[r²SCAN] amorphous InGaZnO4 of low density (5.24 g/cm³), O atom (bonded to 1 Ga and 2 Zn; 3.68 Å from the defect) at an O vacancy (charge 0; the missing O was bonded to 2 In and 2 Zn; nearest metals In at 1.8 Å, In at 2.2 Å, Zn at 2.5 Å and Zn at 2.6 Å) (remark: such values missed their lab check; a learned potential made the glass): ¹⁷O quadrupole coupling C_Q (eQV_zz/h) = 5.12 MHz, asymmetry parameter of the nuclear quadrupole interaction = 0.20
[rev-vdW-DF2] α-cristobalite SiO2(101) surface with 4.9 single silanol groups per nm², band of the Si-O stretch of OH bonded to Si (mixed with the bend of OH bonded to Si; motion of the slab's own bonds; the lower in wavenumber of 2 such; one mode per cell) at the reacting site after the step Hf-O-H* + ZrCl4 → Hf-O-ZrCl3* + HCl (earlier: HfCl4 binds at O-H and loses Cl as HCl, then H2O replaces the grafted group's Cl with OH, releasing HCl (three times)), 1.6 nm² cell (remark: the product may have lower forms): average length of the bonds undergoing the stretching vibration = 1.640 Å
[HISS] diamond cubic Si (Fd-3m), Cl on Si's site, net spin 0 μB at charge +1 and 1 μB at charge 0 (remark: the spin is unsure; may be a broken-symmetry spin state): generalized coordinate change ΔQ, charge states +1/0 = 3.48 amu^½ Å, maximum ionic displacement between the +1 and 0 charge states = 0.49 Å
[RPBE] Pt2 cluster on Ru(0001), lowest form found, unreacted with the surface (remark: the same calculation in r2SCAN+rVV10 missed its lab check): energy gain per atom on clustering of isolated adatoms (positive if clustering is favorable) = 0.07 eV, energy cost of splitting off one atom as an isolated adatom = 0.14 eV, formation energy per atom with respect to bulk metal = 0.12 eV, average energy per atom needed to remove all atoms of the cluster from the surface to vacuum as free atoms = 4.71 eV
[r2SCAN+rVV10] bare Mo(110) slab, reaction Hf(NMe2)4 → C8H23HfN4* + H* (by C-H scission; Hf(NMe2)4 = tetrakis(dimethylamido)hafnium) at a full inhibitor layer of bis(dimethylamino)dimethylsilane (bound by SiMe2(NMe2)2 → SiC6H17N2* + ½ H2; 2.0 per nm²), less one molecule per cell,, 1.54 nm² cell (remark: not checked against measurements; an unconfirmed saddle; the inhibitors move aside, over an unknown barrier): apparent activation energy relative to the separated reactants = -0.85 eV, activation barrier from the adsorbed state = 0.58 eV, ΔETS, inhibited minus uninhibited surface, each at its best site = 2.40 eV
[HISS] monoclinic hafnium(IV) oxide (P2_1/c, No. 14), As_O, on the O site with 3 Hf neighbours at a mean 2.08 Å, net spin 1 μB at charge 0 and 0 μB at charge -1 (remark: one charge is never the lowest (negative U); the host also self-traps holes; such values missed their lab check): vertical PL energy, valence band hole captured by the defect at q = -1 = 3.10 eV, vertical valence-band-to-defect transition energy, initial charge 0 = 5.09 eV